crystal & symmetry & system & theory & remark & result \\
\hline
(11-20) dicalcium nitride surface & R-3m, no. 166 & slab thickness = 8.9 Å & r²SCAN+D3(BJ) & doubtful: it includes the strain energy of another functional's geometry & E_surf 1.05 J/m2 \\
Mo₃S₄SeTe & Cm, no. 8 & - & r²SCAN+rVV10 & - & computed largest Eg near the Fermi energy 0.947 eV; computed electronic gap between occupied and empty levels 0.947 eV \\